## Ni8Sb (I4/mmm)
HSE06 results
density of electronic states g(E) within roughly 0.2 eV on either side of the Fermi level: 0.387 states/eV per atom
spin polarization P close to the Fermi level: -27.55 %
largest on-site spin moment: 0.708 Bohr magnetons

## La2AsSb (P63/mmc), (11-20) surface, 11.0 Å film
r²SCAN+rVV10 results
density of electronic states g(E) within roughly 0.2 eV on either side of the Fermi level: 0.176 states/eV per atom

## Ag2CuSnTe4 (I-42m, No. 121), (100) facet, 6.1-Å-thick slab
HSE06 results
density of electronic states g(E) within roughly 0.2 eV on either side of the Fermi level: 0.443 states/eV per atom

## Ti3PdNi2 (P4/mmm, No. 123)
r²SCAN results
density of electronic states g(E) within roughly 0.2 eV on either side of the Fermi level: 1.314 states/eV per atom

## Ti4RuFe3 (P4/mmm, No. 123), (110) facet, 4.2-Å-thick slab
HSE06 results
density of electronic states g(E) within roughly 0.2 eV on either side of the Fermi level: 0.633 states/eV per atom

## La3RhIn3Sn2 (P-62m, No. 189), (10-10) facet, 13.3-Å-thick slab
PBEsol results
density of electronic states g(E) within roughly 0.2 eV on either side of the Fermi level: 0.602 states/eV per atom

## Ni3Si4 (C2/m, No. 12), (001) facet, 4.5-Å-thick slab
r²SCAN+rVV10 results
density of electronic states g(E) within roughly 0.2 eV on either side of the Fermi level: 0.574 states/eV per atom

## MoVC2 (P-3m1, No. 164), (10-10) facet, 5.0-Å-thick slab
HSE06 results
density of electronic states g(E) within roughly 0.2 eV on either side of the Fermi level: 0.335 states/eV per atom

## SrSb2 (P21/m)
r²SCAN-L results
density of electronic states g(E) within roughly 0.2 eV on either side of the Fermi level: 0.186 states/eV per atom

## SrMg2Sn2 (P4/nmm, No. 129), (100) facet, 4.7-Å-thick slab
r²SCAN results
remark: doubtful
density of electronic states g(E) within roughly 0.2 eV on either side of the Fermi level: 0.300 states/eV per atom

## In4GaTe3Se2 (R-3m, No. 166), (11-20) facet, 4.2-Å-thick slab
HSE06 results
density of electronic states g(E) within roughly 0.2 eV on either side of the Fermi level: 0.125 states/eV per atom

## ThIrAl (P-62m, No. 189), (10-10) facet, 6.2-Å-thick slab
HSE06 results
density of electronic states g(E) within roughly 0.2 eV on either side of the Fermi level: 0.447 states/eV per atom